First-principles data

According to ωB97X-D3(BJ), gaseous SbHBr (name: bromohydridoantimony) has a zero-point vibrational energy of 0.180 eV.
At the ωB97X-D3(BJ) level, gaseous ZnBr (name: zinc monobromide) shows a zero-point vibrational energy of 0.017 eV and a harm. freq. of 282 cm^-1.
At the ωB97X-D3(BJ) level, gaseous TiCl(OMe)3⁺ (doublet, cation of: chlorotrimethoxotitanium) shows a zero-point vibrational energy of 3.397 eV.
According to ωB97X-D3(BJ), gaseous MgClBr⁺ (doublet, cation of: bromochloromagnesium) has a zero-point vibrational energy of 0.059 eV.
At the ωB97X-D3(BJ) level, gaseous SiCl2(OH2)⁻ (doublet, in loosely held pieces, anion of: aquadichlorosilicon) shows a zero-point vibrational energy of 0.719 eV, a lowest harmonic vibrational wavenumber of 29 cm^-1 and a max. harmonic vib. freq. of 3833 cm^-1.
At the ωB97X-D3(BJ) level, gaseous CF⁻ (triplet, anion of: carbon monofluoride) shows a zero-point vibrational energy of 0.051 eV and a harm. freq. of 827 cm^-1.
According to ωB97X-D3(BJ), gaseous Zn(CH2Ph)Cl⁻ (doublet, anion of: (benzyl)chlorozinc) has a zero-point vibrational energy of 3.217 eV.
At the ωB97X-D3(BJ) level, gaseous Ta(GeH3)Cl4⁻ (doublet, anion of: tetrachloro(germyl)tantalum) shows a zero-point vibrational energy of 0.746 eV.